DFT results

With r2SCAN, we obtain for tetragonal lanthanum iron silicide LaFe<sub>9</sub>Si<sub>4</sub> [#140] a crystallographic density D<sub>x</sub> of 6.61 g/cm³, a formation energy with respect to competing phases of 33 meV/atom, an atomisation energy per atom of 4.90 eV atom⁻¹ and a DOS(E<sub>F</sub>) of 0.67 per eV per atom.

With r2SCAN+U, we obtain for Dy2MnTcO6 [P21/c] a crystallographic density D<sub>x</sub> of 8.02 g/cm³ and a formation energy with respect to competing phases of -8 meV/atom.

Calculations on antifluorite rubidium monoxide [#225] with r2SCAN yield a crystallographic density D<sub>x</sub> of 4.04 g/cm³, a formation energy with respect to competing phases of -129 meV/atom and an atomisation energy per atom of 2.50 eV atom⁻¹. In the lab, it shows a density of 4 g/cm³ (cubic, 298 K) and a cohesive energy of 743 kJ/mol, or 2.57 eV per atom (atomization energy of the solid, per formula unit).

Calculations on Mg2NiIn8 [P4/mmm] with r2SCAN yield a crystallographic density D<sub>x</sub> of 6.80 g/cm³, a formation energy with respect to competing phases of 36 meV/atom, an atomisation energy per atom of 2.56 eV atom⁻¹ and a DOS(E<sub>F</sub>) of 0.41 per eV per atom.

With r2SCAN, we obtain for rhombohedral Li<sub>2</sub>ThPt<sub>2</sub> intermetallic [#166] a crystallographic density D<sub>x</sub> of 11.47 g/cm³, a formation energy with respect to competing phases of -24 meV/atom, an atomisation energy per atom of 4.98 eV atom⁻¹ and a DOS(E<sub>F</sub>) of 0.40 per eV per atom.

With r2SCAN+rVV10, we obtain for monoclinic HgAg<sub>2</sub>SiSe<sub>3</sub>S [#8] a crystallographic density D<sub>x</sub> of 6.11 g/cm³, a formation energy with respect to competing phases of 42 meV/atom and an atomisation energy per atom of 3.20 eV atom⁻¹.

Calculations on orthorhombic ZrMoAl intermetallic [#38] with r2SCAN yield a crystallographic density D<sub>x</sub> of 6.63 g/cm³, a formation energy with respect to competing phases of 22 meV/atom, an atomisation energy per atom of 5.34 eV atom⁻¹ and a DOS(E<sub>F</sub>) of 0.85 per eV per atom.

With r2SCAN, we obtain for Nb4AlC2 [P63/mmc] a crystallographic density D<sub>x</sub> of 6.98 g/cm³, an atomisation energy per atom of 6.97 eV atom⁻¹ and a DOS(E<sub>F</sub>) of 0.253 per eV per atom.

With r2SCAN+rVV10, we obtain for rhombohedral silver hexachlororhenate [#148] a crystallographic density D<sub>x</sub> of 5.04 g/cm³, a formation energy with respect to competing phases of -33 meV/atom and an atomisation energy per atom of 3.26 eV atom⁻¹.

Calculations on monoclinic MnBO<sub>3</sub> [#15] with r2SCAN+U yield a crystallographic density D<sub>x</sub> of 4.13 g/cm³ and a formation energy with respect to competing phases of -2 meV/atom.

Calculations on tetragonal V<sub>8</sub>Ni intermetallic [#139] with r2SCAN yield a crystallographic density D<sub>x</sub> of 6.68 g/cm³, a formation energy with respect to competing phases of 4 meV/atom, an atomisation energy per atom of 4.74 eV atom⁻¹ and a DOS(E<sub>F</sub>) of 0.90 per eV per atom.

With r2SCAN, we obtain for orthorhombic titanium aluminum oxide Ti<sub>3</sub>AlO [#63] a crystallographic density D<sub>x</sub> of 4.53 g/cm³, a formation energy with respect to competing phases of 2 meV/atom, an atomisation energy per atom of 5.47 eV atom⁻¹ and a DOS(E<sub>F</sub>) of 0.57 per eV per atom.